Calculated properties

Calculations on Ta substituting for Ru at the Σ5 (310)[001] symmetric tilt grain boundary in CsCl-type RuAl (substituting on the most compressed Ru site, one solute atom per 0.84 nm²) with r²SCAN (remark: not checked against measurements) yield an E_seg vs. substitutional solute in bulk RuAl (E_seg < 0: segregation favored) of 1.09 eV.